| Compound | Symmetry | System | Functional | Result |
|---|---|---|---|---|
| orthorhombic AlNbO4 (aluminum orthoniobate) | No. 36 | - | SevenNet-l3i5 (machine-learned potential) | highest zone-centre vibration of the computed cell 922.7 cm⁻¹ |
| CaGa3Si | I4mm | - | MACE-MPA-0 (machine-learned potential) | highest zone-centre vibration of the computed cell 307.6 cm⁻¹ |
| Ge (germanium) | - | - | DFT (r2SCAN) | highest zone-centre vibration of the computed cell 295.9 cm⁻¹ |
| Si5Ge3 | P-43m | - | DFT-PBE | highest zone-centre vibration of the computed cell 455.7 cm⁻¹ |
| cubic Ga4SbP3 | No. 215 | - | PET-OMat-S (machine-learned potential) | highest zone-centre vibration of the computed cell 323.8 cm⁻¹ |
| BiSbMnFeO6 | R3 | - | PET-OMat-S (machine-learned potential) | highest zone-centre vibration of the computed cell 557.7 cm⁻¹ |
| Al4TeSeO2 | - | 2D form | DFT (r2SCAN) | highest zone-centre vibration of the computed cell 617.9 cm⁻¹ |
| Cs2PbSnI5Cl | Pmmm | - | PET-OMat-S (machine-learned potential) | highest zone-centre vibration of the computed cell 109.3 cm⁻¹ |
| MgCdF4 | P4/mmm | - | DFT-PBEsol | highest zone-centre vibration of the computed cell 454.7 cm⁻¹ |
| Ga6Se3TeS2 | - | 2D form | MACE-MPA-0+D3(BJ) (machine-learned potential) | highest zone-centre vibration of the computed cell 296.2 cm⁻¹ |
| L12 PdPt3 | - | - | DFT (r2SCAN) | highest zone-centre vibration of the computed cell 203.8 cm⁻¹; energy of mixing from Pd and Pt in the Fm-3m structure -33.09 meV/atom |
| trigonal LaScO3 (lanthanum scandium oxide) | No. 156 | - | DFT-PBEsol | highest zone-centre vibration of the computed cell 670.3 cm⁻¹ |
| C | Fd-3m | - | DFT-PBE | highest zone-centre vibration of the computed cell 1291 cm⁻¹ |
| Al2AsP | P-4m2 | - | PET-MAD-S 1.6+D3(BJ) (machine-learned potential) | highest zone-centre vibration of the computed cell 416.9 cm⁻¹; energy of mixing from AlP and AlAs in the F-43m structure 7.259 meV/atom |
| tetragonal CuAgCl2 | No. 115 | - | DFT-PBE | highest zone-centre vibration of the computed cell 217.5 cm⁻¹ |
| In3GaN4 | P-43m | - | PET-MAD-S 1.6 (machine-learned potential) | highest zone-centre vibration of the computed cell 615.8 cm⁻¹; energy of mixing from GaN and InN in the F-43m structure 31.50 meV/atom |